Calculated properties

We ran r2SCAN+rVV10 on RbGeBr3 (P212121) and found that its ΔH_f is -1.2 eV per atom. When RbFe(CO3)2 (R-3m) is calculated with r²SCAN, the ΔH_f is -1.6 eV per atom. When Ru4Ir3B3 (P63mc) is calculated with r²SCAN, the ΔH_f is -0.1 eV per atom. We ran r²SCAN on TlCo2PtO6 (No. 149) and found that its ΔH_f is -1.0 eV per atom. When Na2MgGeO4 (Pc) is calculated with r²SCAN, the ΔH_f is -2.2 eV per atom. When NaBiHf2O6 (R3) is calculated with HSE, the ΔH_f is -2.7 eV per atom. We ran GGA-PBE on Mn2RhPt (No. 123) and found that its ΔH_f is -0.4 eV per atom. When La2MgIrO6 (No. 14) is calculated with r²SCAN, the ΔH_f is -2.8 eV per atom. We ran r²SCAN on CaCr2Te4 (No. 227) and found that its ΔH_f is -0.7 eV per atom. When BiB2O3F3 (No. 1) is calculated with HSE, the ΔH_f is -2.4 eV per atom. When NpOsPt (No. 8) is calculated with GGA-PBE, the ΔH_f is -0.3 eV per atom. We ran r²SCAN on MoNi (No. 11) and found that its ΔH_f is 0.0 eV per atom.